{"formula": "triclinic (CO2)5(BCl3)", "sg": "P1", "xc": "r2SCAN+rVV10", "bulk modulus [GPa]": 7}
{"formula": "orthorhombic AgCdVO4(110) surface", "sg": "Pnma", "xc": "r2SCAN", "valence band maximum below the vacuum level [eV]": 6.75}